First-principles data

| crystal | theory | remark | result |
|---|---|---|---|
| the reaction CH3COH* → CH3CO* + H* on Rh(111) | harmonic transition-state theory on RPBE//rev-vdW-DF2 | - | log10 of the forward rate constant in s⁻¹ (200 °C) 9.3; log10 of the forward rate constant in s⁻¹ (300 °C) 10.0; log10 of the forward rate constant in s⁻¹ (400 °C) 10.4; log10 of the backward rate constant in s⁻¹ (300 °C, per site at unit coverages) 5.4 |
| the reaction MoH2Cp2* → MoH2(cyclo[CCHCHCHCH])(Cp)* + H* on Si-terminated tetragonal MoSi2(112) | harmonic transition-state theory on rev-vdW-DF2 | this method missed its lab check on barriers; the surface itself rearranges; the barrier may be too low, as DFT didn't follow the whole path; a much lower path may exist | log10 of the forward rate constant in s⁻¹ (200 °C) 0.2; log10 of the forward rate constant in s⁻¹ (300 °C) 2.4; log10 of the forward rate constant in s⁻¹ (400 °C) 3.9; log10 of the backward rate constant in s⁻¹ (300 °C, per site at unit coverages) -7.7; log10 of the reaction probability per collision from the gas (300 °C) -3.8 |
| surface reaction BHOH_ads → BOH_ads + H_ads on single-crystal Ru(0001) | harmonic transition-state theory on RPBE//rev-vdW-DF2 | a bond is so stretched that an adsorbate may be little more than its pieces | log10 of the forward rate constant in s⁻¹ (200 °C) 13.0; log10 of the forward rate constant in s⁻¹ (300 °C) 13.1; log10 of the forward rate constant in s⁻¹ (400 °C) 13.1 |
| surface reaction MoOBr_ads → MoO_ads + Br_ads on single-crystal Mo(111) | harmonic transition-state theory on rev-vdW-DF2 | this method missed its lab check on barriers | log10 of the forward rate constant in s⁻¹ (200 °C) 9.1; log10 of the forward rate constant in s⁻¹ (300 °C) 9.8; log10 of the forward rate constant in s⁻¹ (400 °C) 10.3; log10 of the backward rate constant in s⁻¹ (300 °C, per site at unit coverages) 8.7 |
| surface reaction H2O_ads → OH_ads + H_ads on single-crystal Ir(211) | harmonic transition-state theory on rev-vdW-DF2 | this method missed its lab check on barriers | log10 of the forward rate constant in s⁻¹ (200 °C) 7.1; log10 of the forward rate constant in s⁻¹ (300 °C) 8.0; log10 of the forward rate constant in s⁻¹ (400 °C) 8.5; log10 of the backward rate constant in s⁻¹ (300 °C, per site at unit coverages) 2.0; log10 of the reaction probability per collision from the gas (300 °C) -1.0 |
| reaction MoH2Cp2* → MoH2(Cp)* + (Cp)* on Mo/N-terminated β-Mo2N(001) | harmonic transition-state theory on optB88-vdW//rev-vdW-DF2 | the same calculation in rev-vdW-DF2 missed its lab check on barriers; it probably has a faster way to split | log10 of the forward rate constant in s⁻¹ (200 °C) 12.8; log10 of the forward rate constant in s⁻¹ (300 °C) 12.9; log10 of the forward rate constant in s⁻¹ (400 °C) 13.0; log10 of the backward rate constant in s⁻¹ (300 °C, per site at unit coverages) 8.9; log10 of the reaction probability per collision from the gas (300 °C) 0.0 |
| reaction TiCpCl2* → TiCl2* + (Cp)* on N/Ti-terminated TiN(100) | harmonic transition-state theory on rev-vdW-DF2 | this method missed its lab check on barriers; DFT didn't follow the whole path | log10 of the forward rate constant in s⁻¹ (200 °C) 1.0; log10 of the forward rate constant in s⁻¹ (300 °C) 3.3; log10 of the forward rate constant in s⁻¹ (400 °C) 4.8; log10 of the backward rate constant in s⁻¹ (300 °C, per site at unit coverages) 11.0 |
| the reaction CH3N* → CH3* + N* on Si/Ti-terminated C54-TiSi2(131) (axes a < b < c) | harmonic transition-state theory on RPBE//rev-vdW-DF2 | - | log10 of the forward rate constant in s⁻¹ (200 °C) -3.0; log10 of the forward rate constant in s⁻¹ (300 °C) -0.1; log10 of the forward rate constant in s⁻¹ (400 °C) 2.0; log10 of the backward rate constant in s⁻¹ (300 °C, per site at unit coverages) -1.7 |